r2SCAN+rVV10 predicts that the reaction [C2H3O2]* + HfCl4 → Cl* + [C2H3O2]HfCl3* at a full inhibitor layer of acetic acid (bound by AcOH + OH* → C2H3O2* + H2O; 5.7 per nm²) on wz-CoO(0001) with 5.7 bridging OH nm⁻², as a model of the native oxide on cobalt (1.40 nm² surface unit cell) (remark: an unconfirmed saddle) has a qB(reacting Co, TS) from Bader charge analysis of 1.31 e, a qB(reacting O, TS) from Bader charge analysis of -1.29 e, a qB(reacting Hf, TS) from Bader charge analysis of 2.52 e and a qB(reacting Cl, TS) from Bader charge analysis of -0.64 e.
r2SCAN+rVV10 predicts that the reaction Mo(MeCp)(CO)2(NO) → C8H6MoNO3* + H* (by C-H scission; Mo(MeCp)(CO)2(NO) = dicarbonyl(methylcyclopentadienyl)(nitrosyl)molybdenum) on clean (0001) surface of cobalt (0.84 nm² surface unit cell) (remark: other bonds change too) has a qB(reacting Co, TS) from Bader charge analysis of 0.14 e, a qB(reacting C, TS) from Bader charge analysis of -0.32 e and a qB(reacting H, TS) from Bader charge analysis of -0.09 e.